Calculated properties

Within r2SCAN on HSE06 geometries, C on Si's site next to O on C's site in 4H-SiC (P63mc) (4H polytype, charge +1, spin 1/2, on the hexagonal site of C and the quasi-cubic site of Si, about Cs symmetry, nucleus: C with 4 Si at 1.88 to 1.90 Å, 4.42 Å from the atom with the most spin) (remark: in a test radical the isotropic part was over 25% off the all-electron value) is found to have a ¹³C Fermi contact term a of 18.8 MHz and an anisotropic ¹³C HFC A_aniso (A∥ = A_iso + 2A_aniso) of 1.76 MHz.
O₂ adsorbed on a β-Si₃N₄(10-10) surface terminated with 4.5 NH₂ nm⁻² and 4.5 NH nm⁻² (coverage 0.76 per nm², reacted: split into O (on Si) and NOH2 (with NH2 from the surface, unbound), 1 O-O bond opened) was studied in rev-vdW-DF2//r2SCAN+rVV10 (remark: not checked against measurements; other products may be lower), where its reaction energy for chemisorption from the gas, with reaction at the surface (negative = exothermic) equals -0.57 eV.
Within RPBE//rev-vdW-DF2, the reaction ZrCl₂* → ZrCl* + Cl* on Al-terminated D023-ZrAl₃(110) is found to have an activation energy (E_a) relative to the adsorbed reactant state of 0.65 eV.
the gas-phase abstraction Ru(MeCp)2 + O → Ru(cyclo[C(CH2)CHCHCHCH])(MeCp) + OH was studied in transition-state theory with Eckart tunneling on ωB97M-V//ωB97X-D3(BJ) (remark: not checked against measurements; a lower saddle may exist), where its common logarithm of the limiting high-pressure reaction probability per collision at 100 °C equals -3.6, its common logarithm of the limiting high-pressure reaction probability per collision at 200 °C equals -3.4, its common logarithm of the limiting high-pressure reaction probability per collision at 300 °C equals -3.3 and its common logarithm of the limiting high-pressure reaction probability per collision at 400 °C equals -3.2.
An ordered monolayer of the phosphonic acid C8H19O3P (R-PO(OH)2 → RPO3H* + H*, R = octyl, H* on a surface anion) on bare tetragonal SrTiO3(001), SrO-ended (2.2 molecules per nm², 2 per cell) was studied in optB88-vdW on rev-vdW-DF2 geometries (remark: this kind of calculation missed its lab check; such changes were mostly too negative; protons moved, so the layer isn't quite the equation's product; includes a rearrangement of the surface), where its Φ_coated − Φ_uncoated (step in E_vac at zero band bending) equals 2.08 eV.
Within HSE06 ΔSCF on r2SCAN+rVV10 geometries, an F atom (in F2N; bonded to N; F-N 1.44 Å) of reacted NF3 (split into F2N (on N) and F (on Hf)) on aminated monoclinic HfO2(001), with 3.8 bridging NH2 and 3.8 bridging OH per nm² (coverage 0.95 per nm²) (remark: its lab check passed, but had no case like this; the surface is metastable, as it has a lower form; other products may be lower; less sure, as electrons probably drifted into a level that the hole pulls down) is found to have a BE(F 1s) relative to E_vac of the surface prior to adsorption (single-line experimental calibration) of 691.34 eV.
a Ga vacancy with added H near the interface of Al2SiO5 on GaN(0001) (3.5 Å into the GaN from interface 1, the Ga face, (0001), of GaN against Al2SiO5) was studied in r2SCAN meta-GGA (remark: one site in one model; shallow levels aren't counted; the defect moves or rebonds away from this site; includes a wider rearrangement of the stack; a more oxidized form may be more stable), where its thermodynamically stable charge state for E_F at the GaN valence band maximum equals 4 e and its q(E_F = E_CBM), GaN equals -2 e.
Within HSE06 on r2SCAN geometries, an O atom (bonded to 1 Ga and 2 Zn; 3.17 Å from the defect) at an O vacancy holding two H (charge 0; as two H on metals; the missing O was bonded to 1 Ga and 2 Zn; nearest metals Ga at 1.9 Å, Zn at 1.9 Å, Zn at 2.1 Å, Zn at 3.1 Å and Ga at 3.3 Å) in amorphous In-Ga-Zn oxide (In:Ga:Zn = 1:1:2) (remark: such values missed their lab check; a learned potential made the glass) is found to have a ¹⁷O QCC (C_Q) of 4.91 MHz.
Within ωB97M-V/SMD//B3LYP-D4, the intermediate in the aqueous cleavage of the Si-O bond of Si(OSiH3)2(CH3)-OSiH3 (a cluster model of a low-k organosilicate) by H3PO4 (3 further explicit waters, etchant at 1 mol/L, associative path; at this point: adduct) is found to have a Wiberg index of the scissile Si–O bond to the leaving group of 0.54.
Within BEEF-vdW on rev-vdW-DF2 geometries, an ordered monolayer of the amine C8H19N (R-NH2 → RNH2*, R = octyl) on bare WC(0001), ending in W (remark: this kind of calculation missed its lab check) is found to have a grafting density σ with minimum energy per molecule (σ = 3.9, 4.55 or 5.47) of 4.55 molecules/nm².
An O atom (bonded to 2 In and 1 Ga; 3.78 Å from the defect) at interstitial H (charge -1; as H on metal; nearest metals Ga at 1.5 Å, Ga at 2.2 Å, Ga at 2.6 Å, Ga at 3.2 Å and Ga at 3.3 Å) in amorphous In-Ga oxide (In:Ga = 1:5) was studied in r2SCAN meta-GGA (remark: not checked against measurements; a learned potential made the glass; usually not the lowest form at this charge; without the cell's charged background, about 0.2 eV higher per unit of positive charge; with the core hole its sign may differ), where its O 1s binding energy shift in the initial-state approximation, relative to the O mean in the pristine film equals -0.31 eV and its change in the atom's initial-state O 1s binding energy on introducing the defect equals 0.10 eV.
Within LAK on r2SCAN geometries, an In atom (bonded to 5 O; 3.76 Å from the defect) at an O vacancy holding two H (charge 0; as two H on metals; the missing O was bonded to 2 In and 2 Zn; nearest metals In at 2.1 Å, Zn at 2.3 Å, In at 2.4 Å, Zn at 2.6 Å and Zn at 3.7 Å) in amorphous In-Ga-Zn oxide (In:Ga:Zn = 5:1:3) (remark: such values missed their lab check, which had only other elements; a learned potential made the glass) is found to have a quadrupole coupling constant C_Q of ¹¹⁵In of 164 MHz.